Calculated properties

## Zr₃O₃N₂ in Cmcm, No. 63, start: r²SCAN
G₀W₀@r²SCAN results
min. Eg^dir (G0W0, r2SCAN start): 4.54 eV
r2SCAN-based G0W0 direct–fundamental gap difference: 0.18 eV

## magnesium mercury sulfide (Mg₄HgS₅) in R3m, No. 160
HSE06 with spin-orbit coupling results
conduction-band density of states mass md* on the n-type side: 0.33 mₑ
calculated Eg^dir − Eg: 0.01 eV

## zirconium tin fluoride (ZrSnF₆) in P2/c, No. 13
r²SCAN+rVV10 results
bulk modulus K: 50 GPa

## SrLiB₃S₆ in Cc, No. 9
DD-r²SCANH with spin-orbit coupling results
DD-r2SCANH minimum direct gap minus fundamental gap: 0.09 eV

## ZnSr₂SbP in P6̄m2, No. 187, (101̄0) surface
r²SCAN+rVV10 results
γ_surf: 0.45 J/m^2

## Cu2ZrIn in Fm-3m
r²SCAN, from the optical spectrum results
plasma frequency of the conduction electrons: 5.22 eV

## platinum aluminum oxide (PtAlO₄) in Cmmm, No. 65
DFT-r2SCAN results
ΔHf: -1.65 eV per atom

## CdCu₂SiSe₄ in Pmn2₁, No. 31
DFT-r2SCAN results
G: 26 GPa
modulus of elasticity: 68 GPa

## Th-Ag-Sn compound ThAgSn₂ in I4/mmm, No. 139
DFT-r2SCAN results
G: 38 GPa
modulus of elasticity: 98 GPa

## Sc5NiPb3 in P63/mcm
DFT-r2SCAN results
bulk modulus K: 73 GPa

## Zr-Ni-Cu compound Zr₂NiCu in P2₁/m, No. 11, (201̄) surface, ISPIN = 1
DFT-r2SCAN results
γ_surf: 1.87 J/m^2

## silver cadmium aluminum telluride (AgCdAlTe₃) in Cm, No. 8
DFT-HSE06 results
calculated energy gap: 1.28 eV